r²SCAN+rVV10//rev-vdW-DF2 run on ZnF adsorbed on the Mo(110) surface (remark: the same calculation in rev-vdW-DF2 missed its lab check; some starts fell apart, so it may be short-lived) finished: reaction energy of formation from solid zinc, gaseous HF and gaseous H₂ = -1.32 eV
optB88-vdW//rev-vdW-DF2 run on Ru(cyclo[CCHCHCHCH])Cp adsorbed on Ru(0001) (remark: the same calculation in rev-vdW-DF2 missed its lab check) finished: reaction energy of formation from solid ruthenium, gaseous CH₄ and gaseous H₂ = 9.07 eV